{"formula": "gas-phase abstraction from Ga(C2H5)3 by atomic hydrogen to form Ga(CH3CH)(C2H5)2 and H2", "xc": "PBE0-D3(BJ)//ωB97X-D3(BJ)", "remark": "the same calculation in ωB97M-V missed its lab check on activation energies", "activation enthalpy at 298 K relative to the separated reactants on the doublet surface [kJ/mol]": 5.8}
{"formula": "AlN(0001), with NH2 on three in four of the top Al atoms and NH3 on the rest", "case": "reaction N-H* + MoOF4 → N-MoF4(OH)*, 1.00 nm² cell, gas at 10 Pa", "xc": "transition-state theory on ωB97M-V//r²SCAN+rVV10", "remark": "r2SCAN+rVV10 missed its lab check on sticking probabilities; a lower path may exist; includes a surface proton's move; other bonds change too; the polar slab has an unscreened field; with estimated vibrations", "log10(k/s⁻¹) from the adsorbed state at 250 °C": 5.3}
{"formula": "monoclinic HfO2", "sg": "P21/c", "case": "interstitial H, charge -1, C1 symmetry, atom: the defect's H, with 3 Hf and 4 O as neighbours", "xc": "r2SCAN meta-GGA", "Einstein frequency along the stiffest axis (all other atoms fixed) [cm⁻¹]": 1523, "middle principal Einstein frequency of the atom with the rest of the lattice held fixed [cm⁻¹]": 1385, "lowest vibrational wavenumber from the single-atom partial Hessian (all other atoms frozen) [cm⁻¹]": 928}
{"formula": "an isolated pair of neutral Zr and Pd atoms", "case": "lowest electronic state found, spin-unrestricted", "xc": "scalar-relativistic r²SCAN", "expectation value of S² at a separation of 2.2 Å": 2.01}
{"formula": "the reaction CHNH* → CNH* + H* on Al/Ni-terminated NiAl(110)", "xc": "r²SCAN+rVV10//rev-vdW-DF2", "remark": "the same calculation in rev-vdW-DF2 missed its lab check", "transition-state energy relative to the adsorbed reactant [eV]": 1.00}
{"formula": "otherwise clean Si(001)-2×1 with an in-plane strain of +3.0%", "case": "reaction SiH2Cl* → SiH2* + Cl* (decomposition of an adsorbed fragment; the group's Cl moves to a surface Si atom that is three or more bonds from its site, and its Si atom bonds to a surface Si atom that is two bonds from its site) at the two atoms of one dimer (Si-SiH2Cl and Si-Cl), 2.51 nm² cell", "xc": "HSE06-D3(BJ)//r²SCAN+rVV10", "remark": "r2SCAN+rVV10 missed its lab check on barriers; a bare dimer is flat rather than buckled in some state; on this stretched face a flat dimer may be lower; the path was followed in a higher electronic state", "barrier height with respect to an intermediate [eV]": 0.87, "reverse activation energy [eV]": 1.37, "maximum uphill energy along the reaction pathway, from any state to any later one [eV]": 0.87}
{"formula": "asymmetric 50.1° grain boundary (2 -3 0)/(-2 8 -7) (Σ39) in fcc Ir", "xc": "r2SCAN meta-GGA", "excess volume divided by interface area, δV [Å]": 0.38, "smallest distance between two Ir atoms [Å]": 2.49}
{"formula": "α-quartz SiO2", "sg": "P3221", "case": "interstitial O, net spin 1 μB at charge -1 and 0 μB at charge -2, in a metastable form at charge -2", "xc": "HSE06 hybrid DFT", "remark": "from an extrapolated curve; such barriers missed their lab check, and real ones can be far lower", "ΔEb for hole capture, q = -2 (classical, from potential energy curves along the configuration coordinate) [eV]": 2.01}
{"formula": "B2 AgY", "case": "r2SCAN structure", "xc": "HSE06 + Boltzmann transport with a constant mean free path", "remark": "not checked against measurements", "transverse ordinary magnetoresistance Δρ/ρ0 (three-axis mean, B × mean free path = 100 T·nm) [%]": 0.64, "transverse ordinary magnetoresistance Δρ/ρ0 (three-axis mean, B × mean free path = 1000 T·nm) [%]": 20, "longitudinal orbital magnetoresistance Δρ/ρ at Bℓ = 100 T nm, averaged over three axes [%]": 0.22, "longitudinal orbital magnetoresistance Δρ/ρ at Bℓ = 1000 T nm, averaged over three axes [%]": 4.2}
{"formula": "gas-phase dissociative ionization e⁻ + Ir(C5Me5)(C2H4) → Ir(C5Me5) + C2H4⁺ + 2 e⁻", "xc": "PBE0-D3(BJ)//ωB97X-D3(BJ)", "remark": "not checked against measurements; a ground state's spin is unsure", "0 K thermochemical limit for the reaction [eV]": 13.29}
{"formula": "O-covered TiN(111) (1 ML O in the sites the next N layer would occupy), 1/3 of the O carrying H", "case": "bis(cyclopentadienyl)dimethylhafnium adsorbed, 0.93 nm² cell", "xc": "transition-state theory on optB88-vdW//r²SCAN+rVV10", "remark": "not checked against measurements", "Arrhenius activation energy for molecular desorption (250 °C) [eV]": 0.97, "common logarithm of k_des in s⁻¹ for the molecularly adsorbed species leaving intact at 150 °C": 6.6, "common logarithm of k_des in s⁻¹ for the molecularly adsorbed species leaving intact at 250 °C": 8.8, "common logarithm of k_des in s⁻¹ for the molecularly adsorbed species leaving intact at 350 °C": 10.3, "common logarithm of k_des in s⁻¹ for the molecularly adsorbed species leaving intact at 450 °C": 11.3}
{"formula": "rhombohedral Sb2Te3", "case": "point defect P_i", "xc": "DD-RSH-CAM + a hydrogenic model with r²SCAN's band mass", "remark": "an unsure finite-size correction; a lower state may be missing; spin-orbit coupling matters here, and is left out; this method missed its lab check", "acceptor ionization energy (0/-) [eV]": 0.00, "charge-state transition level (0/-) under the CBM [eV]": 0.28}
{"formula": "tetragonal (P42/nmc) Hf0.5Zr0.5O2 doped with Sn on 6.25% of the cation sites, plus uncompensated vacancies on 3.12% of the O sites", "case": "stress-free, one quasi-random Hf15Zr15Sn2O62 cell", "xc": "r²SCAN+rVV10", "effective coordination number around Sn": 4.2, "average bond distance of Sn to its bonded neighbors [Å]": 2.194, "effective coordination number around Hf": 6.3, "average bond distance of Hf to its bonded neighbors [Å]": 2.128, "effective coordination number around Zr": 6.6, "average bond distance of Zr to its bonded neighbors [Å]": 2.145}
{"formula": "bare Ru(0001)", "case": "surface Ru atom (bonded to H and 9 Ru; level with the adsorbate-free surface's top heavy atom; one of 2 alike) beside the adsorbed product of the step Me* → CH2* + H* (earlier: Me is adsorbed alone), coverage 0.99 per nm²", "xc": "PBEsol ΔSCF on r²SCAN+rVV10 geometries", "remark": "the product may have lower forms", "ruthenium 3d5/2 electron binding energy below the Fermi level after calibration against a single experimental peak [eV]": 279.71, "Ru 3d5/2 CLS relative to the substrate component [eV]": -0.28}
{"formula": "4H-CSi", "case": "C_i–C_i center, 4H polytype, charge +1, spin 1/2, about Cs symmetry, nucleus: Si with 4 C at 1.86 to 1.89 Å, 2.8 Å from the atom with the most spin", "xc": "PBEsol on HSE06 geometries", "net spin within the atom's Voronoi cell [electrons]": 0.019}
{"formula": "Ni2ZrAl", "sg": "Fm-3m", "case": "(110) top surface, current along [1-10], single crystal with fully diffuse surfaces", "xc": "RPBE + a Boltzmann size-effect model", "remark": "not checked against measurements; its bulk resistivity comes from a calculation that missed its lab check; the lattice has imaginary phonons at 295 K in one or more functionals", "line resistivity at 295 K (5 nm CD, aspect ratio 1) [micro-ohm cm]": 80.6, "line resistivity at 295 K (10 nm CD, aspect ratio 1) [micro-ohm cm]": 69.2, "line resistivity at 295 K (20 nm CD, aspect ratio 1) [micro-ohm cm]": 64.0}
{"formula": "GeF + O⁻ channel of DEA to gaseous GeOF", "xc": "B2GP-PLYP-D3(BJ)//ωB97X-D3(BJ)", "remark": "not checked against measurements", "0 K thermochemical limit for the reaction [eV]": 2.45}
{"formula": "Si0.5Ge0.5(100)-2×1 with one F saturating the dangling bond of each dimer atom", "case": "etch step (*GeF)(*Si)2SiF + HF(g) → (*Si)2SiF2 + *GeHF (HF breaking the Si-Ge dimer bond), at the Si that starts bonded to F at 1.60, Si at 2.35, Si at 2.36 and Ge at 2.47 Å, whose 2.47 Å bond breaks, 1.22 nm² cell", "xc": "HSE06-D3(BJ)//r²SCAN+rVV10", "remark": "its k-points omit Γ, so the gap may be too wide; one random arrangement of the alloy", "calculated thin-slab bandgap (before the etch step, surface states included) [eV]": 1.82, "HOMO level of the slab before the etch step (E_vac = 0) [eV]": -7.38, "pre-reaction lowest unoccupied energy level of the slab with respect to vacuum [eV]": -5.55, "calculated band gap of the thin slab at the transition state, including surface states [eV]": 1.80, "calculated band gap of the thin slab with adsorbed products, including surface states [eV]": 1.92}
{"formula": "gaseous ZnF2⁻", "case": "doublet, anion of: zinc difluoride", "xc": "ωB97X-D3(BJ)", "vibrational zero-point energy [eV]": 0.068}
{"formula": "gas-phase dissociation HfEtCl⁻ → HfCl⁻ + C2H5", "xc": "ωB97M-V//ωB97X-D3(BJ)", "remark": "not checked against measurements", "dissociation energy at 0 K [eV]": 3.30}
{"formula": "O_i in a-In-Zn-O (In:Zn = 2:1)", "case": "at a site where it rests at charge 0 as a peroxide ion, with O bonded to In at 2.07 Å, In at 2.37 Å, and O bonded to Zn at 2.02 Å, In at 2.26 Å, In at 2.28 Å, Fermi level at the conduction band minimum, against ½O2", "xc": "HSE06 hybrid DFT", "remark": "a learned potential made the glass; not checked against measurements, and a related check on crystals missed; one site in one model; includes a lasting rearrangement of the glass", "E^f (q = -2) [eV]": -0.57}
{"formula": "vacancy-compensated Mg-doped Pca2₁ ZrO2, Mg on 3.12% of cation sites and vacancies on 1.56% of O sites", "case": "(001) film at +3% biaxial strain, one quasi-random Zr31MgO63 cell, single domain, axis 1 the long one and 3 along the polarization as counted from fluorite", "xc": "r²SCAN+rVV10", "clamped-ion contribution to the piezoelectric constant e33 [C/m2]": 0.53, "e33 (internal-strain contribution) [C/m2]": -2.87, "C33 (clamped-ion) [GPa]": 390}
{"formula": "α-SnO", "sg": "P4/nmm", "case": "Ag on Sn's site", "xc": "HSE06 + a hydrogenic model with r²SCAN's band mass", "remark": "an unsure finite-size correction; less sure for a partly filled d or f shell; this method missed its lab check", "acceptor ionization energy (0/-) [eV]": 0.11, "charge-state transition level (0/-) under the CBM [eV]": 0.23}
{"formula": "two-atom system of uncharged W and Pt in free space", "case": "lowest electronic state found, classical scattering by the repulsive part of the potential, by centre-of-mass energy", "xc": "scalar-relativistic r²SCAN", "remark": "not checked against measurements", "momentum-transfer cross section at 100 eV [Å²]": 5.25, "momentum-transfer cross section at 300 eV [Å²]": 3.60, "momentum-transfer cross section at 1000 eV [Å²]": 2.19, "momentum-transfer cross section at 3000 eV [Å²]": 1.30}